Simulation summary

formula, symmetry, case, theory, remark, result, experimental value
NaLiNb2O6, "R3, no. 146", "point defect W_{Nb} (3-fold site), 1-in-8 replacement", HSE06@PBE, -, calculated largest eigenvalue gap in the neighborhood of the Fermi level 4.395 eV; calculated energy separation between the highest filled and lowest empty states 1.353 eV; total magnetization of the cell 1 Bohr magnetons; max. atomic spin moment m_s 0.506 Bohr magnetons, -
GeSi3O8, "C2, no. 5", "point defect N_{O} (site 2 of 4), 12.5% N doping", HSE06@PBE, doubtful, calculated largest eigenvalue gap in the neighborhood of the Fermi level 3.060 eV, -
LaYNb2O8, "C2, no. 5", "point defect Li_{i}^0, 24-atom supercell", RPBE, -, calculated largest eigenvalue gap in the neighborhood of the Fermi level 3.277 eV; calculated energy separation between the highest filled and lowest empty states 0.000 eV, -
hexagonal CdSe, -, "point defect V_{Se}^0, 36-atom supercell", HSE06@PBE, -, calculated largest eigenvalue gap in the neighborhood of the Fermi level 2.036 eV; calculated energy separation between the highest filled and lowest empty states 2.036 eV, undoped CdSe (P63mc): band gap 1.7 eV (300 K)